Q: What does hybrid DFT (HSE06) give for CdO (Fm-3m) (+1.2% biaxial strain in the (001) plane)?
A: The energy relative to the unstrained cell is 2.193 meV/atom and the mean in-plane stress, positive in tension is 2.174 GPa.